Calculated properties

At the hybrid DFT (HSE06) level, Zr4PdAg (space group P4/mmm) shows a volume of 20.7 Å³ per atom. According to SCAN, CsCl-type FeAl has a magnetic moment of 0.37 μB per atom. At the hybrid DFT (HSE06) level, Rb4HFBr2 (space group P2/m) shows a lowest optical phonon at the zone centre (negative if imaginary) of 38.31 cm⁻¹. At the DFT (PBEsol) level, Li2YLuS4 (space group I-4m2) shows a bulk modulus of 61 GPa.